DFT results

Cr2FeSrO8 (space group C2/m)
functional: r2SCAN+U
electron effective mass m* along a direction tilted 5° from the reciprocal axis a*: 2.2 m_0
electron effective mass along b: 5.0 m_0
m_e* at 5° from c: 13 m_0

GaHg2AgF8 (space group C2/m)
functional: r2SCAN
electron effective mass along a direction 11° from the reciprocal axis c*: 0.44 m_0
electron effective mass along b: 0.55 m_0
effective electron mass at 11° to the a direction: 0.61 m_0

triclinic silver dimolybdate
functional: r2SCAN
effective electron mass at 39° to the a direction: 1.5 m_0
m_e* at 41° from c: 2.7 m_0
electron effective mass m* along a direction tilted 7° from the reciprocal axis b*: 8.0 m_0

PdBrF (space group R-3m)
functional: r2SCAN+rVV10
electron eff. mass (ab plane): 1.1 m_0
electron effective mass along c: 1.4 m_0

Tl2SbOF5 (space group I4mm)
functional: r2SCAN+rVV10
electron eff. mass (ab plane): 0.56 m_0
electron effective mass along c: 1.3 m_0

TlSO5H (space group P1)
functional: r2SCAN
electron effective mass at 11° from [011]: 0.46 m_0
electron effective mass at 22° from [1−11]: 0.47 m_0
electron effective mass at 11° from [110]: 0.72 m_0

VCrO3 (space group P1)
functional: r2SCAN+U
electron effective mass m* along a direction tilted 17° from the reciprocal axis b*: 4.4 m_0
effective electron mass at 4° to the a direction: 13 m_0

o'-diphosphorus pentoxide (space group Pnma)
functional: r2SCAN+rVV10
electron effective mass along b: 0.41 m_0
electron effective mass along c: 0.60 m_0
electron effective mass along the a axis: 0.80 m_0

PaCuTlTe3 (space group Cmcm)
functional: r2SCAN+rVV10
electron effective mass along the a axis: 2.3 m_0
electron effective mass along b: 7.8 m_0
electron effective mass along c: 14 m_0

HgRb2Cl4 (space group P21/m)
functional: r2SCAN+rVV10
electron effective mass along b: 0.62 m_0
electron effective mass along c: 0.70 m_0
m_e* (⊥ bc): 0.81 m_0

KY3Ag2Se6 (space group C2/m)
functional: r2SCAN+rVV10
electron effective mass along b: 0.48 m_0
m_e* at 6° from c: 0.63 m_0
electron effective mass m* along a direction tilted 6° from the reciprocal axis a*: 1.6 m_0

gallium selenite (space group P63/m)
functional: r2SCAN
electron eff. mass (ab plane): 0.72 m_0
electron effective mass along c: 0.50 m_0

La2AgScTe5 (space group Cmc21)
functional: r2SCAN+rVV10
electron effective mass along the a axis: 0.43 m_0
electron effective mass along c: 0.79 m_0
electron effective mass along b: 2.4 m_0

SnZnRbCs (space group P21/m)
functional: r2SCAN
effective electron mass at 6° to the a direction: 0.69 m_0
electron effective mass along b: 0.92 m_0
electron effective mass along a direction 6° from the reciprocal axis c*: 2.1 m_0

NpNBr (space group R-3m)
functional: r2SCAN+rVV10
electron eff. mass (ab plane): 0.82 m_0

NaInAs2O7 (space group C2/c)
functional: r2SCAN
effective electron mass at 20° to the a direction: 0.38 m_0
electron effective mass along b: 0.41 m_0
electron effective mass along a direction 20° from the reciprocal axis c*: 0.42 m_0